DFT results

| formula | case | functional | remark | result |
|---|---|---|---|---|
| a shorted capacitor of polar (Pca21) Hf0.5Zr0.5O2 (111) between Rh(111) electrodes | 6 cation planes thick, ordered alloy, fcc Rh strained to fit the film, abrupt single-domain model, polarization counted from cubic fluorite, with 1/2 H added for each outermost cation at its top interface, polarized away from the top interface | HSE06 band edges on the r2SCAN+rVV10 line-up | this method missed its lab check | electron barrier Φ_e at the interface with negative bound polarization charge 2.59 eV; E_C − E_F at the interface that the polarisation points towards 2.62 eV; hole barrier height for polarization directed away from the interface 3.15 eV; depth of the valence-band maximum below the electrode Fermi level (P toward the interface) 3.12 eV |
| amorphous In-Zn-O with In:Zn = 2:1 | O atom (bonded to 3 In; 2.63 Å from the defect) at an O vacancy (charge 0; the missing O was bonded to 4 In; nearest metals In at 1.7 Å, In at 2.4 Å, In at 2.5 Å, In at 2.8 Å and Zn at 3.7 Å) | LAK on r2SCAN geometries | such values missed their lab check; a learned potential made the glass; includes a lasting rearrangement of the glass | C_Q(¹⁷O) 4.51 MHz |